With SevenNet-l3i5 (machine-learned potential), we obtain for a neutral Al monovacancy (VAl) in RhCoZnAl [F-43m] (32-atom supercell, elemental reference states) an energy of formation of 3.24 eV.
With PET-MAD-S 1.6 (machine-learned potential), we obtain for a neutral N monovacancy (VN) (site 2 of 3) in Ga4N3As [Pmn2_1] (32-atom supercell, elemental reference states) an energy of formation of 3.06 eV.
With PET-OMat-S (machine-learned potential), we obtain for a neutral Ga monovacancy (VGa) in In3Ga4AlAs8 [Amm2] (32-atom supercell, elemental reference states) an energy of formation of 2.94 eV.
Calculations on a neutral As interstitial in InGa5As5Sb [Pm] (24-atom cell, from the pure elements) with vdW-DF3-opt1 (remark: doubtful: it includes the strain energy of another functional's geometry) yield an energy of formation of 2.80 eV.
Calculations on a neutral native Cs interstitial (Cs(i)) in Cs2PdAuO4 [Amm2] (32-atom supercell, elemental reference states) with r2SCAN+SOC (remark: doubtful: it includes the strain energy of another functional's geometry) yield an energy of formation of -2.10 eV.
With rev-vdW-DF2, we obtain for a neutral Ge monovacancy (VGe) (site 3 of 4) in ordered Sn0.125Ge0.875 [P-4m2] (supercell of 32 atoms, under germanium-rich conditions) (remark: doubtful: it includes the strain energy of another functional's geometry) an energy of formation of 1.70 eV.
With BEEF-vdW, we obtain for neutral antisite Pd on the Ta sublattice (PdTa) in TaPd9Ga2 [P4/mmm] (48-atom supercell, elemental reference states) (remark: doubtful: it includes the strain energy of another functional's geometry) an energy of formation of 2.10 eV.
Calculations on a neutral S monovacancy (VS) (next to 1 Ga and 2 In) in InGaSTe [Pm] (32-atom supercell, elemental reference states) with r2SCAN meta-GGA (remark: doubtful: it includes the strain energy of another functional's geometry) yield an energy of formation of 2.52 eV.
Calculations on a neutral Mg monovacancy (VMg) (next to 2 Hf and 10 Mg) in CaMg14Hf [P-6m2] (32-atom supercell, elemental reference states) with r2SCAN+SOC (remark: doubtful: it includes the strain energy of another functional's geometry) yield an energy of formation of 1.54 eV.
With HSE06 hybrid DFT, we obtain for a neutral Mg monovacancy (VMg) in Mg2RhSi [P6_3/mmc] (32-atom supercell, elemental reference states) (remark: doubtful: it includes the strain energy of another functional's geometry) an energy of formation of 1.27 eV.
Calculations on a neutral Li interstitial in MgCd2Te3 [P3m1] (36-atom cell, from the pure elements) with MS1 (remark: doubtful: it includes the strain energy of another functional's geometry) yield an energy of formation of 0.43 eV.
With vdW-DF2, we obtain for a neutral Bi monovacancy (VBi) (8-fold site) in SrMnBi2 [C2] (32-atom supercell, elemental reference states) (remark: doubtful: it includes the strain energy of another functional's geometry) an energy of formation of 0.00 eV.
With r2SCAN meta-GGA, we obtain for neutral antisite La on the In sublattice (LaIn) in LaInF6 [Fm-3m] (32-atom supercell, elemental reference states) an energy of formation of -4.67 eV.
Calculations on a neutral As monovacancy (VAs) (site 1 of 2) in Ga6PAs5 [P31m] (36-atom supercell, elemental reference states) with r2SCAN+D3(BJ) (remark: doubtful) yield an energy of formation of 3.53 eV.
With BEEF-vdW, we obtain for a neutral Ga monovacancy (VGa) in Sr2Pt2GaAl [C2/c] (24-atom supercell, elemental reference states) (remark: doubtful: it includes the strain energy of another functional's geometry) an energy of formation of 0.95 eV.
With r2SCAN+SOC, we obtain for a neutral Au monovacancy (VAu) in Au2Cu3 [R-3m] (supercell of 35 atoms, under copper-rich conditions) (remark: doubtful: it includes the strain energy of another functional's geometry) an energy of formation of 1.41 eV.